The reaction Si2H6(g) → SiH3* + SiH3* (dissociative adsorption) at two neighbouring atoms of a step's edge (bare Si and bare Si) on Si(001)-(2×1):H surface with SB steps of the nonrebonded type, bare only at the reaction site (in-plane supercell area 4.73 nm²) was studied in r²SCAN+rVV10 (remark: its electronic state is in doubt), where its zero-point correction to the activation barrier (from the adsorbed state) equals -0.05 eV and its zero-point correction to the transition-state energy (relative to the separated reactants) equals -0.02 eV. Within r²SCAN+rVV10, the etch step (*NH)(*O)2SiF + HF(g) + H2O(g) → (*NH)(*O)SiF2 + *OH + H2O(g) (HF breaking the Si-O back bond, with H2O as the proton's relay; NH in place of one of the site's O neighbours) on hydroxylated (101) face of α-cristobalite (SiO$_2$) bearing 4.9 Q³ silanols per nm² (A$_{cell}$ = 1.63 nm²) is found to have a zero-point correction to the activation barrier (from the adsorbed state) of 0.04 eV, a zero-point correction to the transition-state energy (relative to the separated reactants) of 0.23 eV, a zero-point correction to the co-adsorption energy of both molecules before reaction of 0.19 eV and a zero-point correction to the reaction energy (from the separated reactants to the separated products) of 0.09 eV.